| Crystal | Theory | Remark | Result |
|---|---|---|---|
| gas-phase reaction [La(SiH3)3]2 → 2 La(SiH3)3 | ωB97M(2)//PBE0-D3(BJ) | not checked against measurements; a species has a lower, rearranged form | Δ_dissH(298 K) 357.9 kJ/mol |
| gas-phase reaction [Zr(NMe2)4]2 → 2 Zr(NMe2)4 | ωB97M(2)//PBE0-D3(BJ) | not checked against measurements | Δ_dissH(298 K) 86.8 kJ/mol |
| gas-phase reaction [AlH2(SH)]2 → 2 AlH2(SH) | CCSD(T)//PBE0-D3(BJ) | not checked against measurements | Δ_dissH(298 K) 153.2 kJ/mol |
| gas-phase reaction Al3H3(CH3)6 → 3 AlH(CH3)2 | r2SCAN-D4//PBE0-D3(BJ) | not checked against measurements | enthalpy change of dissociation at 298 K 258.8 kJ/mol |
| gas-phase reaction [Y(OEt)3]2 → 2 Y(OEt)3 | r2SCAN-D4//PBE0-D3(BJ) | not checked against measurements | Δ_dissH(298 K) 268.0 kJ/mol |
| gas-phase reaction [AlMe2F]2 → 2 AlMe2F | CCSD(T)//PBE0-D3(BJ) | - | Δ_dissH(298 K) 186.5 kJ/mol |
| gas-phase reaction [Cu(OMe)]2 → 2 Cu(OMe) | PBE0-D3(BJ) | not checked against measurements | Δ_dissH(298 K) 195.3 kJ/mol; ΔS_rxn at 298 K and 1 bar 155 J/(mol K) |
| gas-phase reaction [Mg(SMe)2]2 → 2 Mg(SMe)2 | CCSD(T)//PBE0-D3(BJ) | not checked against measurements | Δ_dissH(298 K) 215.4 kJ/mol |